formula & functional & remark & per-path rate constant for hopping in the lowest-barrier direction at 25 °C [s⁻¹] & per-path rate constant for hopping in the lowest-barrier direction at 100 °C [s⁻¹] & per-path rate constant for hopping in the lowest-barrier direction at 250 °C [s⁻¹] & per-path rate constant for hopping in the lowest-barrier direction at 400 °C [s⁻¹] \\
\hline
individual Cu adatom on a one-atom-thick Ni overlayer lattice-matched to its Cu(100) substrate & transition-state theory on r2SCAN+rVV10 with PBEsol's prefactor & not checked against measurements; the added element's arrangement is assumed & 16 & 3200 & 1.3e+06 & 3.6e+07 \\
isolated Cu adatom on one Ag layer pseudomorphic with Ru(0001) & transition-state theory on r2SCAN+rVV10 & not checked against measurements; the added element's arrangement is assumed; only a scale, as the barrier is under 3 kT & 1.8e+11 & 2.9e+11 & 5e+11 & 6.7e+11 \\
Ni/W(110) (single adatom) & transition-state theory on PBEsol with r2SCAN+rVV10's prefactor & the same calculation in r2SCAN+rVV10 missed its lab check on barriers & 2700 & 140000 & 1.3e+07 & 1.5e+08 \\
adsorbed Ru monomer on a pseudomorphic Ta double layer on Mo(110) & transition-state theory on r2SCAN+rVV10 & not checked against measurements; the added element's arrangement is assumed & 69 & 8500 & 2.1e+06 & 4.3e+07 \\